Computed values

Task: estimate the MACE-MPA-0 (machine-learned potential) result for Zn2Sn2GeO8(100) surface (C2/m, monoclinic) (slab thickness = 15.6 Å).
Answer: surface energy 0.26 J/m²

Q: What does hybrid DFT (HSE06) give for the (100) surface of AlNO4 (P21) (11.6 Å film)?
A: The theoretical band gap is 3.80 eV.